DFT results

* hexagonal La$_{2}$O$_{3}$, Ce substituting for La: hybrid DFT (HSE06) nearest-neighbour distance d$_{NN}$ of Ce (neighbour: O), charge +1 2.27 Å, off-center distance of the Ce dopant, charge state +1 0.01 Å, nearest-neighbour distance d$_{NN}$ of Ce (neighbour: O), charge 0 2.35 Å, off-center distance of the Ce dopant, charge state 0 0.00 Å, nearest-neighbour distance d$_{NN}$ of Ce (neighbour: O), charge -1 2.33 Å, off-center distance of the Ce dopant, charge state -1 0.09 Å
* β-Ga$_{2}$O$_{3}$ (C2/m, monoclinic), Ce substituting for Ga, Wyckoff position 4i, 6-fold coordinated by O, average bond length 2.00 Å: hybrid DFT (HSE06) nearest-neighbour distance d$_{NN}$ of Ce (neighbour: O), charge +1 2.13 Å, off-center distance of the Ce dopant, charge state +1 0.20 Å, nearest-neighbour distance d$_{NN}$ of Ce (neighbour: O), charge 0 2.22 Å, off-center distance of the Ce dopant, charge state 0 0.25 Å
* anatase (TiO$_{2}$), Ce substituting for Ti: hybrid DFT (HSE06) nearest-neighbour distance d$_{NN}$ of Ce (neighbour: O), charge 0 2.12 Å, off-center distance of the Ce dopant, charge state 0 0.01 Å
* ferroelectric NbLiO$_{3}$ (R3c, rhombohedral), Ce substituting for Li: hybrid DFT (HSE06) (remark: this charge state isn't settled) nearest-neighbour distance d$_{NN}$ of Ce (neighbour: O), charge -3 2.22 Å, off-center distance of the Ce dopant, charge state -3 0.58 Å